{"formula": "O3≡Si• dangling bond near the SiO2/Si0.75Ge0.25(001) interface, with the Si0.75Ge0.25 pseudomorphically strained to Si", "case": "3.6 Å into the amorphous SiO2 from interface 2, total charge 0, reaction: Si-Cl + H2O → Si-OH + HCl", "xc": "DFT (r2SCAN)", "remark": "one path at one site in one model; not checked against measurements", "transition state (TS) energy with the non-interacting neutral passivated defect and H2O gas molecule as the reference [eV]": 1.00, "FS energy vs. lone neutral passivated center and H2O(g) [eV]": -0.34}